First-principles data

Fe$_2$Sr$_3$O$_5$ (space group No. 71), (010) face, 3.8 Å thick layer by DFT (r2SCAN) (remark: doubtful: it includes the strain energy of another functional's geometry) -> surface energy 0.78 J/m2
In$_2$PSb (space group No. 160), (11$\bar{2}$0) face, 4.4 Å thick layer by DFT-PBE (remark: doubtful: it includes the strain energy of another functional's geometry) -> surface energy 0.29 J/m2
AuCu3Sn4 (space group P-3m1), (10-10) surface, 3.6 Å film by DFT (r2SCAN) -> surface energy 0.65 J/m2
SrCu2O3 (space group Pmmn), (100) surface, 3.9 Å film by DFT-PBEsol -> surface energy 0.98 J/m2
W$_2$TaN$_3$ (space group No. 187), (11$\bar{2}$0) face, 7.3 Å thick layer by PET-OMat-S (machine-learned potential) -> surface energy 1.91 J/m2
BAlNP (space group No. 160), (11$\bar{2}$0) face, 4.7 Å thick layer by WC (remark: doubtful: it includes the strain energy of another functional's geometry) -> surface energy 1.70 J/m2
aluminum antimonide, (110) face, 17.5 Å thick layer by RPBE (remark: doubtful: it includes the strain energy of another functional's geometry) -> surface energy 0.48 J/m2
HgZnTe2 (space group R3m), (11-20) surface, 4.4 Å film by PET-OMat-S+D3(BJ) (machine-learned potential) -> surface energy 0.29 J/m2